DFT results

[PET-MAD-S 1.6 (machine-learned potential)] Ir₃Cu (Pm3̄m): shear modulus (VRH average) = 109.4 GPa, Young's modulus E in the Hill approximation = 288.6 GPa, highest phonon frequency at q = 0 for the cell used in the calculation = 188.3 cm-1, enthalpy of mixing ΔH_mix with respect to pure Fm3̄m iridium and Fm3̄m copper = 226.6 meV/atom, Poisson's ratio (Voigt–Reuss–Hill average) = 0.319, polycrystalline longitudinal elastic wave velocity v_l = 4.622 km/s
[PET-OMAD-S (machine-learned potential)] Al₂GaPN₂ (Cm): shear modulus (VRH average) = 78.55 GPa, Young's modulus E in the Hill approximation = 197.6 GPa, Poisson's ratio (Voigt–Reuss–Hill average) = 0.258, empirically predicted hardness H_V = 11.86 GPa, polycrystalline longitudinal elastic wave velocity v_l = 7.978 km/s, isotropic aggregate V_S = 4.559 km/s
[PET-OMAD-S (machine-learned potential)] In2PSb (R3m): shear modulus (VRH average) = 20.75 GPa, Young's modulus E in the Hill approximation = 54.66 GPa, single-crystal elastic constant C11 = 81.39 GPa, single-crystal elastic constant C12 = 33.78 GPa, single-crystal elastic constant C13 = 31.38 GPa, single-crystal elastic constant C33 = 92.06 GPa
[PET-OMAD-S (machine-learned potential)] InB₃N₄ (P4̄3m): shear modulus (VRH average) = 156.6 GPa, Young's modulus E in the Hill approximation = 393.5 GPa, single-crystal elastic constant C11 = 439.9 GPa, single-crystal elastic constant C12 = 184.7 GPa, single-crystal elastic constant C44 = 179.5 GPa, Poisson's ratio (Voigt–Reuss–Hill average) = 0.257